First-principles data

At the harmonic transition-state theory on rev-vdW-DF2 level, OH* + * → H* + O* on Co/Si-terminated CoSi(100), with * a surface site (remark: this method missed its lab check on barriers) shows a log10 of the forward rate constant in s⁻¹ at 200 °C of 2.5, a log10 of the forward rate constant in s⁻¹ at 300 °C of 4.3, a log10 of the forward rate constant in s⁻¹ at 400 °C of 5.6 and a log10 of the site-normalized backward rate constant in s⁻¹ at unit coverages, 300 °C of 5.4. According to harmonic transition-state theory on RPBE//rev-vdW-DF2, the reaction RuO(cod)* → Ru(cod)* + O* on Ru(0001) (cod: 1,5-cyclooctadiene) has a log10 of the forward rate constant in s⁻¹ at 200 °C of 9.7, a log10 of the forward rate constant in s⁻¹ at 300 °C of 10.3, a log10 of the forward rate constant in s⁻¹ at 400 °C of 10.7 and a log10 of the site-normalized backward rate constant in s⁻¹ at unit coverages, 300 °C of 9.1. At the harmonic transition-state theory on optB88-vdW//rev-vdW-DF2 level, the reaction CH3OH* → CH3* + OH* on Ni/Si-terminated NiSi(111) (remark: the same calculation in rev-vdW-DF2 missed its lab check on barriers) shows a log10 of the forward rate constant in s⁻¹ at 200 °C of 6.9, a log10 of the forward rate constant in s⁻¹ at 300 °C of 8.2, a log10 of the forward rate constant in s⁻¹ at 400 °C of 9.1, a log10 of the site-normalized backward rate constant in s⁻¹ at unit coverages, 300 °C of -12.9 and a log10 of the reactive sticking coefficient at 300 °C of -1.4. At the harmonic transition-state theory on RPBE//rev-vdW-DF2 level, the H-transfer step from adsorbed CH3CH2CH2CH2 to the Rh(111) surface, CH3CH2CH2CH2* → CH3CH2CHCH2* + H* shows a log10 of the forward rate constant in s⁻¹ at 200 °C of 9.0, a log10 of the forward rate constant in s⁻¹ at 300 °C of 9.7, a log10 of the forward rate constant in s⁻¹ at 400 °C of 10.2 and a log10 of the site-normalized backward rate constant in s⁻¹ at unit coverages, 300 °C of 7.6. At the harmonic transition-state theory on RPBE//rev-vdW-DF2 level, the decomposition step of surface-bound cyclic C(CH3)CH2CH2CH2CHCH to cyclic C(CH3)CH2CH2CHCHCH plus adsorbed H on Mo(110) shows a log10 of the forward rate constant in s⁻¹ at 200 °C of 10.6, a log10 of the forward rate constant in s⁻¹ at 300 °C of 11.1, a log10 of the forward rate constant in s⁻¹ at 400 °C of 11.4 and a log10 of the site-normalized backward rate constant in s⁻¹ at unit coverages, 300 °C of 5.6. According to harmonic transition-state theory on RPBE//rev-vdW-DF2, the reaction H2* → 2 H* on Si-terminated CoSi2(111) precovered with 8.1 Cl per nm² (slab cell with a surface area of 1.12 nm²) (remark: the surface itself rearranges; DFT didn't follow the whole path) has a log10 of the forward rate constant in s⁻¹ at 200 °C of -4.3, a log10 of the forward rate constant in s⁻¹ at 300 °C of -1.7, a log10 of the forward rate constant in s⁻¹ at 400 °C of 0.1, a log10 of the site-normalized backward rate constant in s⁻¹ at unit coverages, 300 °C of 0.7 and a log10(reaction probability per collision from the gas) at 300 °C, site blocking by the layer ignored of -13.8. According to harmonic transition-state theory on rev-vdW-DF2, the reaction Sc(acac)2* + H* → Sc(acac)* + Hacac* on Al/Sc-terminated Al3Sc(111) (Hacac: acetylacetone (enol), acac: acetylacetonate) (remark: this method missed its lab check on barriers; the saddle is only one stage's, and another may be higher; the barrier may be too low, as DFT didn't follow the whole path; DFT didn't follow the whole path; the saddle is mainly another motion than the bond's breaking) has a 200 °C forward rate constant per site at unit coverages, log10(k/s⁻¹) of -16.0, a 300 °C forward rate constant per site at unit coverages, log10(k/s⁻¹) of -10.7, a 400 °C forward rate constant per site at unit coverages, log10(k/s⁻¹) of -7.0 and a log10 of the site-normalized backward rate constant in s⁻¹ at unit coverages, 300 °C of 5.2. According to harmonic transition-state theory on r2SCAN+rVV10//rev-vdW-DF2, the reaction Co(Cp)* + H* → Co* + CpH* on Al/Co-terminated CoAl(110) (remark: the same calculation in rev-vdW-DF2 missed its lab check on barriers; the energy of spin polarization is rev-vdW-DF2's; may be too high, as its change with spin is borrowed; the saddle is only one stage's, and another may be higher; the barrier may be too low, as DFT didn't follow the whole path; DFT didn't follow the whole path; the slab's lower magnetic state isn't used) has a 200 °C forward rate constant per site at unit coverages, log10(k/s⁻¹) of -11.6, a 300 °C forward rate constant per site at unit coverages, log10(k/s⁻¹) of -7.4 and a 400 °C forward rate constant per site at unit coverages, log10(k/s⁻¹) of -4.5. According to harmonic transition-state theory on optB88-vdW//rev-vdW-DF2, the elementary step Ni(CH2CHCH2)2* + * → Ni(CH2CHCH2)(CH2CCH2)* + H* on NiSi2(111) with Si termination (remark: the same calculation in rev-vdW-DF2 missed its lab check on barriers; the barrier may be too low, as DFT didn't follow the whole path) has a log10 of the forward rate constant in s⁻¹ at 200 °C of -0.5, a log10 of the forward rate constant in s⁻¹ at 300 °C of 1.9, a log10 of the forward rate constant in s⁻¹ at 400 °C of 3.7, a log10 of the site-normalized backward rate constant in s⁻¹ at unit coverages, 300 °C of 3.6 and a log10 of the reactive sticking coefficient at 300 °C of 0.0. At the harmonic transition-state theory on RPBE//rev-vdW-DF2 level, the surface reaction BH2OC(CH3)(CHC(CH3)(O))_ads → acac_ads + BH2_ads on Ni(111) (acac: acetylacetonate) (remark: the reactant is unbound in this method, so this means little) shows a log10 of the forward rate constant in s⁻¹ at 200 °C of 5.3, a log10 of the forward rate constant in s⁻¹ at 300 °C of 6.7 and a log10 of the forward rate constant in s⁻¹ at 400 °C of 7.7. At the harmonic transition-state theory on r2SCAN+rVV10//rev-vdW-DF2 level, the TaN(10-11) surface reaction TaNF2* → TaNF* + F* (ε phase, N-terminated slab) (remark: the same calculation in rev-vdW-DF2 missed its lab check on barriers) shows a log10 of the forward rate constant in s⁻¹ at 200 °C of 5.7, a log10 of the forward rate constant in s⁻¹ at 300 °C of 7.0, a log10 of the forward rate constant in s⁻¹ at 400 °C of 7.9 and a log10 of the site-normalized backward rate constant in s⁻¹ at unit coverages, 300 °C of 5.6. According to harmonic transition-state theory on r2SCAN+rVV10//rev-vdW-DF2, the reaction O2* → 2 O* on Ir(111) precovered with 9.7 O per nm² (1.03 nm² cell) (remark: the same calculation in rev-vdW-DF2 missed its lab check on clean surfaces' barriers; the layer rearranges into a higher form than its reference, and a lower one may exist; the barrier may be too high, as the path starts above the reactants' lowest state; the search may have missed a lower arrangement of the layer) has a log10 of the forward rate constant in s⁻¹ at 200 °C of 9.1, a log10 of the forward rate constant in s⁻¹ at 300 °C of 9.8 and a log10 of the forward rate constant in s⁻¹ at 400 °C of 10.2. At the harmonic transition-state theory on rev-vdW-DF2 level, the reaction MoI2* + H* → MoI* + HI* on Si-terminated hexagonal MoSi2(10-11) (remark: this method missed its lab check on barriers; the saddle is only one stage's, and another may be higher; DFT didn't follow the whole path) shows a 200 °C forward rate constant per site at unit coverages, log10(k/s⁻¹) of -3.1, a 300 °C forward rate constant per site at unit coverages, log10(k/s⁻¹) of -0.3, a 400 °C forward rate constant per site at unit coverages, log10(k/s⁻¹) of 1.7 and a log10 of the site-normalized backward rate constant in s⁻¹ at unit coverages, 300 °C of 11.3. According to harmonic transition-state theory on r2SCAN+rVV10//rev-vdW-DF2, the reaction SiH2I* → SiHI* + H* on Cu(111) (remark: the same calculation in rev-vdW-DF2 missed its lab check on barriers) has a log10 of the forward rate constant in s⁻¹ at 200 °C of 5.4, a log10 of the forward rate constant in s⁻¹ at 300 °C of 6.6, a log10 of the forward rate constant in s⁻¹ at 400 °C of 7.4 and a log10 of the site-normalized backward rate constant in s⁻¹ at unit coverages, 300 °C of 8.2. According to harmonic transition-state theory on optB88-vdW//rev-vdW-DF2, the loss of one H atom from adsorbed COH to the Al/Rh-terminated RhAl(110) surface, leaving CO* and H* (remark: the same calculation in rev-vdW-DF2 missed its lab check on barriers) has a log10 of the forward rate constant in s⁻¹ at 200 °C of 5.8, a log10 of the forward rate constant in s⁻¹ at 300 °C of 7.2, a log10 of the forward rate constant in s⁻¹ at 400 °C of 8.1 and a log10 of the site-normalized backward rate constant in s⁻¹ at unit coverages, 300 °C of -8.1. According to harmonic transition-state theory on optB88-vdW//rev-vdW-DF2, the reaction NiCl2* + SiI3* → NiCl* + SiClI3* on Ni-terminated δ-Ni2Si(100) (axes b < a < c) (remark: the same calculation in rev-vdW-DF2 missed its lab check on barriers; the path may rise further; only an estimate, as no saddle converged; further bonds break past the saddle) has a 200 °C forward rate constant per site at unit coverages, log10(k/s⁻¹) of 0.2, a 300 °C forward rate constant per site at unit coverages, log10(k/s⁻¹) of 2.5, a 400 °C forward rate constant per site at unit coverages, log10(k/s⁻¹) of 4.1 and a log10 of the site-normalized backward rate constant in s⁻¹ at unit coverages, 300 °C of 13.1. At the harmonic transition-state theory on r2SCAN+rVV10//rev-vdW-DF2 level, the dissociation of adsorbed MoO(NH3)Cl3 into adsorbed MoO(NH2)Cl3 and H on Mo/N-terminated β-Mo2N(001) (remark: the same calculation in rev-vdW-DF2 missed its lab check on barriers) shows a log10 of the forward rate constant in s⁻¹ at 200 °C of -1.9, a log10 of the forward rate constant in s⁻¹ at 300 °C of 0.6, a log10 of the forward rate constant in s⁻¹ at 400 °C of 2.4 and a log10 of the site-normalized backward rate constant in s⁻¹ at unit coverages, 300 °C of -1.3. At the harmonic transition-state theory on optB88-vdW//rev-vdW-DF2 level, the surface reaction Ti(NH2)Cl4* + H* ⟶ Ti(NH2)Cl3* + HCl* on the N/Ti-terminated TiN(100) slab (remark: the same calculation in rev-vdW-DF2 missed its lab check on barriers; only an estimate, as no saddle converged; a reactant or product has no intact minimum) shows a 200 °C forward rate constant per site at unit coverages, log10(k/s⁻¹) of -4.4, a 300 °C forward rate constant per site at unit coverages, log10(k/s⁻¹) of -1.2 and a 400 °C forward rate constant per site at unit coverages, log10(k/s⁻¹) of 1.0. At the harmonic transition-state theory on RPBE//rev-vdW-DF2 level, the reaction Ti(CH3)* + H* → Ti* + CH4* on Al-terminated Al3Ti(110) (remark: the saddle is only one stage's, and another may be higher; DFT didn't follow the whole path) shows a 200 °C forward rate constant per site at unit coverages, log10(k/s⁻¹) of 11.1, a 300 °C forward rate constant per site at unit coverages, log10(k/s⁻¹) of 11.6, a 400 °C forward rate constant per site at unit coverages, log10(k/s⁻¹) of 11.9 and a log10 of the site-normalized backward rate constant in s⁻¹ at unit coverages, 300 °C of 7.4. At the harmonic transition-state theory on optB88-vdW//rev-vdW-DF2 level, the reaction HBr* → Br* + H* on Si-terminated ZrSi2(021) (axes c < a < b) (remark: the same calculation in rev-vdW-DF2 missed its lab check on barriers; the saddle is mainly another motion than the bond's breaking) shows a log10 of the forward rate constant in s⁻¹ at 200 °C of 12.2, a log10 of the forward rate constant in s⁻¹ at 300 °C of 12.4, a log10 of the forward rate constant in s⁻¹ at 400 °C of 12.5, a log10 of the site-normalized backward rate constant in s⁻¹ at unit coverages, 300 °C of -4.5 and a log10 of the reactive sticking coefficient at 300 °C of -0.2. According to harmonic transition-state theory on rev-vdW-DF2, SiI3OCH(CH3)2* → CH3CH(CH3)O* + SiI3* on Si-terminated C54-TiSi2(111) (remark: this method missed its lab check on barriers; only an estimate, as no saddle converged) has a log10 of the forward rate constant in s⁻¹ at 200 °C of 6.7, a log10 of the forward rate constant in s⁻¹ at 300 °C of 7.7, a log10 of the forward rate constant in s⁻¹ at 400 °C of 8.5, a log10 of the site-normalized backward rate constant in s⁻¹ at unit coverages, 300 °C of 0.5 and a log10 of the reactive sticking coefficient at 300 °C of -3.6. According to harmonic transition-state theory on r2SCAN+rVV10//rev-vdW-DF2, the reaction Si(CH3)(N(C(CH3)(NCH(CH3)2))(CH(CH3)2))* → iPr-amd* + SiCH3* on Co(0001) (iPr-amd: N,N'-diisopropylacetamidinate) (remark: the same calculation in rev-vdW-DF2 missed its lab check on barriers; its magnetic state may differ from rev-vdW-DF2's) has a log10 of the forward rate constant in s⁻¹ at 200 °C of 9.8, a log10 of the forward rate constant in s⁻¹ at 300 °C of 10.3, a log10 of the forward rate constant in s⁻¹ at 400 °C of 10.6 and a log10 of the site-normalized backward rate constant in s⁻¹ at unit coverages, 300 °C of 7.3. At the harmonic transition-state theory on r2SCAN+rVV10//rev-vdW-DF2 level, the reaction cyclo[CH2CH2CH2CHCHCH]* → chd* + H* on Si-terminated Mo5Si3(110) (chd: 1,3-cyclohexadiene) (remark: the same calculation in rev-vdW-DF2 missed its lab check on barriers) shows a log10 of the forward rate constant in s⁻¹ at 200 °C of 7.9, a log10 of the forward rate constant in s⁻¹ at 300 °C of 8.8, a log10 of the forward rate constant in s⁻¹ at 400 °C of 9.4 and a log10 of the site-normalized backward rate constant in s⁻¹ at unit coverages, 300 °C of 4.2. At the harmonic transition-state theory on rev-vdW-DF2 level, the reaction SiH3SiH2SiH2* → SiH3SiH2* + SiH2* on Ru/Si-terminated CsCl-type RuSi(110) (remark: this method missed its lab check on barriers; an adsorbate has partly split; the barrier may be too low, as DFT didn't follow the whole path) shows a log10 of the forward rate constant in s⁻¹ at 200 °C of 4.6, a log10 of the forward rate constant in s⁻¹ at 300 °C of 6.1 and a log10 of the forward rate constant in s⁻¹ at 400 °C of 7.1.